Calculated properties

formula	system	functional	remark	O Bader charge (ground state) [e]	Bader charge on O in the core-hole state, including the charge of the hole [e]
a-SiO2 (4.1 OH/nm²)	surface O atom (bonded to Si, and to Hf of the adsorbate; 0.5 Å below the adsorbate-free surface's top heavy atom) beside the adsorbed product of the step (O)2HfCl2* + H2O → (O)2HfCl(OH)* + HCl (earlier: HfCl4 binds at O-H and loses Cl as HCl, then the grafted group loses Cl as HCl to another O-H), 0.69 nm⁻² coverage	r²SCAN on r²SCAN+rVV10 geometries	one small patch, and a learned potential made the glass; the surface is metastable, as it has a lower form; the product may have lower forms	-1.43	-0.81